C13H13FO4 (P21) was studied in r2SCAN+rVV10, where its occupation n_2p per F atom equals 5.4 and its occupied F 2p band center relative to the valence band maximum equals -4.76 eV. Within DFT-r2SCAN, lanthanum iron cobalt silicide (La2Fe3CoSi4) (P-4m2, tetragonal) is found to have an occupation n_5d per La atom of 2.4, a band center ε_5d − EF of occupied La states of -2.73 eV, an occupation n_4f per La atom of 0.2, a band center ε_4f − EF of occupied La states of -1.92 eV, an occupation n_3d per Fe atom of 6.8 and a band center ε_3d − EF of occupied Fe states of -2.32 eV. Within DFT-r2SCAN, palladium bismuth phosphide (Pd7BiP2) (I4/mmm, tetragonal) is found to have an occupation n_4d per Pd atom of 9.2, a band center ε_4d − EF of occupied Pd states of -3.40 eV, an occupation n_6s per Bi atom of 1.8, a band center ε_6s − EF of occupied Bi states of -11.22 eV, an occupation n_6p per Bi atom of 3.1 and a band center ε_6p − EF of occupied Bi states of -4.21 eV. Within r2SCAN+rVV10, Eu3InP3 (Pnma) is found to have an occupation n_3p per P atom of 3.8 and a band center ε_3p − EF of occupied P states of -2.93 eV. Within r2SCAN+rVV10, Ni2VSe3 (P21/m) is found to have an occupation n_3d per Ni atom of 8.8, a band center ε_3d − EF of occupied Ni states of -2.13 eV, an occupation n_3d per V atom of 3.9, a band center ε_3d − EF of occupied V states of -2.23 eV, an occupation n_4p per Se atom of 4.5 and a band center ε_4p − EF of occupied Se states of -3.91 eV. Within DFT-r2SCAN, the Ba-La-Rh-In compound BaLaRh2In4 (Amm2, orthorhombic) is found to have an occupation n_4d per Rh atom of 8.5, a band center ε_4d − EF of occupied Rh states of -2.23 eV, an occupation n_5s per In atom of 1.2, a band center ε_5s − EF of occupied In states of -5.87 eV, an occupation n_5p per In atom of 2.1 and a band center ε_5p − EF of occupied In states of -2.66 eV. PtZn8Ga2 (C2/m) was studied in DFT-r2SCAN, where its occupation n_5d per Pt atom equals 9.4, its band center ε_5d − EF of occupied Pt states equals -3.71 eV, its occupation n_3d per Zn atom equals 10, its band center ε_3d − EF of occupied Zn states equals -7.77 eV, its occupation n_4s per Ga atom equals 1.7 and its band center ε_4s − EF of occupied Ga states equals -6.46 eV. C12H19Cl2N3OPd (P-1, triclinic) was studied in r2SCAN+rVV10, where its occupation n_2p per N atom equals 3.3, its occupied N 2p band center relative to the valence band maximum equals -5.26 eV, its occupation n_1s per H atom equals 0.7, its occupied H 1s band center relative to the valence band maximum equals -5.18 eV, its occupation n_4d per Pd atom equals 8.8 and its occupied Pd 4d band center relative to the valence band maximum equals -1.65 eV. Y2Co2Ga3 (C2/m) was studied in DFT-r2SCAN, where its occupation n_4d per Y atom equals 2.1, its band center ε_4d − EF of occupied Y states equals -2.28 eV, its occupation n_3d per Co atom equals 7.9, its band center ε_3d − EF of occupied Co states equals -1.70 eV, its occupation n_4s per Ga atom equals 1.1 and its band center ε_4s − EF of occupied Ga states equals -6.80 eV. LaMg2Au4In (R-3m) was studied in DFT-r2SCAN, where its occupation n_5s per In atom equals 1.5, its band center ε_5s − EF of occupied In states equals -5.64 eV, its occupation n_5p per In atom equals 2.8 and its band center ε_5p − EF of occupied In states equals -3.61 eV. zinc manganese plutonium oxide (Zn2MnPuO6) (C2/c, monoclinic) was studied in r2SCAN+U, where its occupation n_3d per Zn atom equals 9.9, its occupied Zn 3d band center relative to the valence band maximum equals -5.07 eV, its occupation n_3d per Mn atom equals 4.9, its occupied Mn 3d band center relative to the valence band maximum equals -3.90 eV, its occupation n_6d per Pu atom equals 1.5 and its occupied Pu 6d band center relative to the valence band maximum equals -4.20 eV. the Zr-V-Ni compound Zr2VNi (P4/mmm, tetragonal) was studied in DFT-r2SCAN, where its occupation n_4d per Zr atom equals 3.2, its band center ε_4d − EF of occupied Zr states equals -2.16 eV, its occupation n_3d per V atom equals 3.8, its band center ε_3d − EF of occupied V states equals -1.79 eV, its occupation n_3d per Ni atom equals 8.8 and its band center ε_3d − EF of occupied Ni states equals -2.30 eV. Within r2SCAN+rVV10, K2HfTeSe2 (Cmcm, orthorhombic) is found to have an occupation n_3p per K atom of 6.0, an occupied K 3p band center relative to the valence band maximum of -14.03 eV, an occupation n_5d per Hf atom of 2.8, an occupation n_5s per Te atom of 1.8, an occupied Te 5s band center relative to the valence band maximum of -9.89 eV and an occupation n_5p per Te atom of 4.8. Within DFT-r2SCAN, Ca2Ni3Zn2 (C2/m) is found to have an occupation n_3d per Ni atom of 9.1, a band center ε_3d − EF of occupied Ni states of -1.60 eV, an occupation n_3d per Zn atom of 10 and a band center ε_3d − EF of occupied Zn states of -7.35 eV. Within DFT-r2SCAN, the Ba-La-Au compound BaLaAu (I4mm, tetragonal) is found to have an occupation n_5d per Au atom of 9.6 and a band center ε_5d − EF of occupied Au states of -4.79 eV. K2ThBr2Cl4 (I4/mmm, tetragonal) was studied in r2SCAN+rVV10, where its occupation n_3p per K atom equals 6.0, its occupied K 3p band center relative to the valence band maximum equals -12.17 eV, its occupation n_6d per Th atom equals 2.2, its occupation n_5f per Th atom equals 0.7, its occupied Th 5f band center relative to the valence band maximum equals -0.79 eV and its occupation n_4p per Br atom equals 5.5. Tl3Mn2GeCl9 (P-3m1) was studied in r2SCAN+U+rVV10, where its occupation n_6s per Tl atom equals 2.0, its occupied Tl 6s band center relative to the valence band maximum equals -4.18 eV, its occupation n_6p per Tl atom equals 0.6, its occupation n_3d per Mn atom equals 5.2, its occupied Mn 3d band center relative to the valence band maximum equals -3.36 eV and its occupation n_4s per Ge atom equals 1.9. Within r2SCAN+rVV10, SbTe5 (P2/m) is found to have an occupation n_5s per Sb atom of 1.9, a band center ε_5s − EF of occupied Sb states of -9.05 eV, an occupation n_5p per Sb atom of 2.9, a band center ε_5p − EF of occupied Sb states of -3.74 eV, an occupation n_5s per Te atom of 1.9 and a band center ε_5s − EF of occupied Te states of -11.29 eV. Within DFT-r2SCAN, CmAsO3 (P2_1/m, monoclinic) is found to have a number of electrons in occupied 6d states per curium atom of 1.2, a centre of the filled Cm 6d band with respect to the valence band maximum of -3.62 eV, a number of electrons in occupied 5f states per curium atom of 7.1, a centre of the filled Cm 5f band with respect to the valence band maximum of -1.60 eV, an occupation n_4s per As atom of 1.1 and an occupied As 4s band center relative to the valence band maximum of -7.45 eV. Within DFT-r2SCAN, barium samarium scandium oxide (BaSm2Sc2O7) (P4_2/mnm, tetragonal) is found to have an occupation n_2p per O atom of 5.0 and an occupied O 2p band center relative to the valence band maximum of -1.53 eV. Within r2SCAN+rVV10, silver magnesium gallium selenide (AgMgGaSe3) (Cm, monoclinic) is found to have an occupation n_4d per Ag atom of 9.9, an occupied Ag 4d band center relative to the valence band maximum of -3.36 eV, an occupation n_4s per Ga atom of 1.0, an occupied Ga 4s band center relative to the valence band maximum of -7.88 eV, an occupation n_4p per Ga atom of 1.7 and an occupation n_4p per Se atom of 4.9. Within DFT-r2SCAN, the Fe-Rh compound Fe7Rh (Im-3m, cubic) is found to have an occupation n_3d per Fe atom of 6.7, a band center ε_3d − EF of occupied Fe states of -2.44 eV, an occupation n_4d per Rh atom of 8.4 and a band center ε_4d − EF of occupied Rh states of -3.22 eV. Rb3Y2SbTe6 (C2/m) was studied in r2SCAN+rVV10, where its occupation n_4p per Rb atom equals 6.0, its occupied Rb 4p band center relative to the valence band maximum equals -11.13 eV, its occupation n_4d per Y atom equals 1.8, its occupation n_5s per Sb atom equals 2.0, its occupied Sb 5s band center relative to the valence band maximum equals -8.16 eV and its occupation n_5p per Sb atom equals 2.5. the Mn-Pd-Pt-Cu compound MnPdPtCu (F-43m, cubic) was studied in DFT-r2SCAN, where its occupation n_3d per Mn atom equals 5.4, its band center ε_3d − EF of occupied Mn states equals -3.05 eV, its occupation n_4d per Pd atom equals 9.4, its band center ε_4d − EF of occupied Pd states equals -3.11 eV, its occupation n_5d per Pt atom equals 9.2 and its band center ε_5d − EF of occupied Pt states equals -3.30 eV. Sr6InRu2O12 (C2/m) was studied in DFT-r2SCAN, where its occupation n_5s per In atom equals 0.5, its band center ε_5s − EF of occupied In states equals -7.21 eV, its occupation n_5p per In atom equals 0.7, its band center ε_5p − EF of occupied In states equals -5.08 eV, its occupation n_4d per Ru atom equals 5.7 and its band center ε_4d − EF of occupied Ru states equals -4.84 eV. Within DFT-r2SCAN, the La-Rh-Ga compound La4Rh3Ga (Pmm2, orthorhombic) is found to have an occupation n_4s per Ga atom of 1.2, a band center ε_4s − EF of occupied Ga states of -6.35 eV, an occupation n_4p per Ga atom of 2.0 and a band center ε_4p − EF of occupied Ga states of -1.88 eV. Within r2SCAN+rVV10, RbIn2SnBr5 (Cmc21) is found to have an occupation n_4p per Rb atom of 6.0, an occupied Rb 4p band center relative to the valence band maximum of -10.85 eV, an occupation n_5s per In atom of 1.9, an occupied In 5s band center relative to the valence band maximum of -2.54 eV, an occupation n_5p per In atom of 0.9 and an occupation n_5s per Sn atom of 2.0. Within DFT-r2SCAN, BaNi2Ge (Pmmn) is found to have an occupation n_5p per Ba atom of 6.0, a band center ε_5p − EF of occupied Ba states of -14.09 eV, an occupation n_3d per Ni atom of 9.0, a band center ε_3d − EF of occupied Ni states of -1.92 eV, an occupation n_4s per Ge atom of 1.5 and a band center ε_4s − EF of occupied Ge states of -9.37 eV. Within DFT-r2SCAN, NdZnPO (R-3m, rhombohedral) is found to have an occupation n_5d per Nd atom of 1.5, an occupied Nd 5d band center relative to the valence band maximum of -4.25 eV, an occupation n_3d per Zn atom of 10, an occupied Zn 3d band center relative to the valence band maximum of -7.26 eV, an occupation n_3p per P atom of 4.5 and an occupied P 3p band center relative to the valence band maximum of -2.76 eV. Within DFT-r2SCAN, K2Os3O5Cl7 (C2/c, monoclinic) is found to have an occupation n_3p per Cl atom of 5.4 and a band center ε_3p − EF of occupied Cl states of -2.98 eV. Within DFT-r2SCAN, SnNb(PO4)3 (R3c) is found to have an occupation n_3p per P atom of 1.0, an occupied P 3p band center relative to the valence band maximum of -5.14 eV, an occupation n_2p per O atom of 5.0 and an occupied O 2p band center relative to the valence band maximum of -2.82 eV. Within r2SCAN+rVV10, rubidium sodium thallium iodide (Rb2Na3TlI6) (C2/m, monoclinic) is found to have an occupation n_4p per Rb atom of 6.0, an occupied Rb 4p band center relative to the valence band maximum of -10.02 eV, an occupation n_6s per Tl atom of 2.0, an occupied Tl 6s band center relative to the valence band maximum of -3.90 eV, an occupation n_6p per Tl atom of 0.9 and an occupation n_5p per I atom of 5.6.